DFT results

1. WCoAl (0001) surface [No. 151], 6.4 Å thick film: r2SCAN work function Φ 4.6 eV
2. VNbS4 [Cmmm], (010) surface, 12.4 Å film: PBEsol work function Φ 5.4 eV
3. Zr2Si (101) surface [No. 140], 10.3 Å thick film: PBEsol work function Φ 3.4 eV
4. ScVNO (11-20) surface [No. 160], 9.0 Å thick film: PBE (remark: doubtful) work function Φ 2.2 eV
5. Ag2CuIn [I-4m2], (100) surface, 8.1 Å film: PBE+D3 work function Φ 4.3 eV
6. LiSc2Pt (110) surface [No. 225], 4.6 Å thick film: LDA work function Φ 3.6 eV
7. RuO2 (110) surface [No. 205], 5.1 Å thick film: AM05 work function Φ 4.6 eV; vs lab value: RuO2 (P42/mnm): work function = 5.1 eV
8. Nb2VSn (010) surface [No. 40], 11.0 Å thick film: r2SCAN work function Φ 4.5 eV
9. Mn3Ir [P63/mmc], (10-10) surface, 4.4 Å film: LDA (remark: doubtful) work function Φ 5.3 eV
10. V2NbTa2C5 [Immm], (010) surface, 6.6 Å film: rev-vdW-DF2 work function Φ 4.1 eV
11. RuPd2NiGe2 (001) surface [No. 115], 12.8 Å thick film: PBEsol work function Φ 4.8 eV
12. HfTaSe2Te2 [No. 6], free-standing 2D crystal, 2-layer: PBE+D3(BJ) (remark: doubtful) work function Φ 4.7 eV
13. InSb (010) surface [No. 59], 17.5 Å thick film: PBEsol work function Φ 4.2 eV; vs lab value: InSb (zinc blende, F-43m): work function = 4.77 eV
14. IrCuAl2, thin (110)-oriented layer, roughly 8 Å in thickness, outermost Al sites occupied by Co: PBE work function Φ 4.8 eV
15. Y2C2IBr, Se substituting for Br in a sheet, 1 in 4: rev-vdW-DF2 (remark: doubtful) work function Φ 4.2 eV
16. TiAuCu2 [P4/mmm], (110) surface, 8.9 Å film: BLYP work function Φ 3.8 eV
17. δ′-NbN (10-10) surface, 12.9 Å thick film: LDA work function Φ 3.3 eV; vs lab value: NbN (phase not stated): work function = 3.92 eV
18. ordered Ta0.5Nb0.5C (100) surface [No. 12], 6.3 Å thick film: PBE work function Φ 4.1 eV
19. PdTaNbS6, free-standing 2D crystal: PBE work function Φ 5.6 eV
20. fluorite-type NiSi2 (111) surface, 12.4 Å thick film: PBEsol work function Φ 4.6 eV; vs lab value: NiSi2 (Fm-3m): work function = 5.03 eV
21. MoCo3 [Pm-3m], (111) surface, 6.1 Å film: r2SCAN (remark: doubtful) work function Φ 5.0 eV
22. WSe2, v_W^{0} in a sheet, 36 atoms per supercell: PBEsol work function Φ 4.9 eV
23. YZrCl2 [No. 160], free-standing 2D crystal, 1-layer slab: LDA (remark: doubtful) work function Φ 5.2 eV
24. NbRuAl2 (100) surface [No. 119], 5.9 Å thick film: rSCAN work function Φ 4.6 eV